DFT results

* Sn2GeO6 (P42/mnm): DFT-r2SCAN net spin moment 0.00 μB per atom
* Hf2N (P42/mnm), (111) facet: DFT-r2SCAN (remark: on the Hf3N side of (111), next to Hf) r2SCAN N2* dissociation barrier 0.27 eV, E_ads(dissociated N2, adjacent fragments, r2SCAN) -6.10 eV
* Mg5Au2Cd4 (Pbam): DFT-r2SCAN density 7.27 g/cc, E_hull (compound itself excluded from the hull) 5 meV/atom, cohesion energy 2.08 eV/atom, DOS at the Fermi level 0.29 per eV per atom
* La3SiBr3 (Pm-3m): r²SCAN+rVV10 modulus of elasticity in shear 28 GPa, Young modulus 71 GPa
* Rb2(OH)Br (P21/m): r²SCAN+rVV10 formation enthalpy -1.66 eV/atom
* Ti2Ni21B6 (Fm-3m): DFT-r2SCAN (remark: the magnetic order is undecided) net spin moment 0.02 μB per atom
* Sc2NiSi (P21/m): r²SCAN+rVV10 V/N 17.3 Å^3/atom
* CsCrO3Cl (P21/c): r²SCAN+rVV10 formation enthalpy -1.94 eV/atom
* Ti4ON3 (Pm-3m), (100) facet: DFT-r2SCAN surface energy 1.40 J/m^2
* D8m V5Si3, (110) facet: DFT-r2SCAN surface energy 2.70 J/m^2
* Li2Zr6BCl15 (I4/mmm), (100) facet, slab: large: the study of adsorption in HSE06 (starting from r²SCAN+rVV10's structures) HSE06 adsorption energy of CO -0.61 eV
* MnRh4 (I4/m): DFT-r2SCAN formation energy of the most stable exchange antisite pair 0.22 eV
* MnNi14Al (P4/mmm), (201) facet: DFT-r2SCAN surface energy 2.32 J/m^2
* monoclinic Sr2MnMoO6: DFT-r2SCAN density 5.53 g/cc, E_hull (compound itself excluded from the hull) -3 meV/atom, cohesion energy 5.63 eV/atom; vs measured: Sr2MnMoO6 ((NH4)3FeF6 type, Fm-3m): density = 5.516 g/cm³ (X-ray density)
* LiRh3Zn4 (I4/mmm), (100) facet: DFT-r2SCAN surface energy 1.60 J/m^2
* Ba3N (P63/mcm), (21-30) facet: r²SCAN+rVV10 surface energy 0.30 J/m^2